Within PET-MAD-S 1.6 (machine-learned potential), Pb2HgS2Te (Cm, monoclinic) is found to have a frequency of the lowest Γ-point optical mode (negative values denote imaginary frequencies) of 27.57 cm^-1.
AlAsO4 (C222_1, orthorhombic) (-2% biaxial strain in the (001) plane) was studied in LDA, where its electron effective mass m* equals 0.60 m₀.